Compound; Symmetry; Case; Theory; Remark; Result; experimental value
rhombohedral CaSiF6 (calcium hexafluorosilicate); R-3; +2% uniaxial strain along [0001]; r²SCAN; doubtful: it relaxed to a cell whose proportions differ from the given one's by over 8%; calculated min. direct gap 8.785 eV; -
HfOI2; R3m; at 0.5 GPa; HSE06+D3; -; calculated min. direct gap 1.832 eV; -
AlAsO4; Cmcm; on the lattice of AlNbO4; HSE; -; calculated min. direct gap 3.953 eV; -
monoclinic CaK2I4 (calcium potassium iodide); C2/m; -; HSE; -; "calculated min. direct gap 4.727 eV; hole effective mass (harmonic mean over directions) 0.906 m_e"; -
ScTaO4; Cmmm; -; GW (G0W0@LDA); -; calculated min. direct gap 4.300 eV; -
orthorhombic Mg2Zn5O7 (magnesium zinc oxide); Imm2; Imm2 order with 29% unlike pairs; HSE; -; calculated min. direct gap 2.812 eV; -
trigonal AlSiSb; P3m1; -1.5% biaxial strain in the (11-20) plane; M06-2X; -; calculated min. direct gap 2.427 eV; -
kesterite-type CZTS; -; +2.4% biaxial strain in the (110) plane; HSE; -; calculated min. direct gap 1.371 eV; -
tetragonal hafnium oxide; -; +1.6% uniaxial strain along [110], other dimensions held; HSE; -; "calculated min. direct gap 6.332 eV; axial stress under uniaxial loading (tensile positive) 8.208 GPa"; unstrained HfO2 (phase not stated): smallest direct gap = 5.9 eV
monoclinic Mg6Te5Se; C2/m; -3.6% uniaxial strain along [010], other dimensions held; TPSSh; -; calculated min. direct gap 1.482 eV; -
MgSnZn2O4; Pmm2; -; MS1; -; calculated min. direct gap 1.691 eV; -
rhombohedral Al6N5As; R3; +1% biaxial strain in the (0001) plane, other dimensions held; HSE; -; "calculated min. direct gap 3.086 eV; hole effective mass (harmonic mean over directions) 0.850 m_e; elastic strain energy 3.114 meV per atom; average in-plane stress (tensile positive) 4.202 GPa"; -
monoclinic SnS2O8; C2/m; at 2 GPa; DFT-LDA; -; calculated min. direct gap 2.754 eV; -
orthorhombic Ca8BiPTe4Br2; C222; -; CAM-B3LYP; -; calculated min. direct gap 3.997 eV; -
trigonal ordered GaSe0.5S0.5; P-3m1; -; LDA (VWN); -; calculated min. direct gap 1.089 eV; -
tetragonal C2HgN2; I-42d; +1.5% shear strain between [110] and [001]; DSH; -; calculated min. direct gap 8.715 eV; -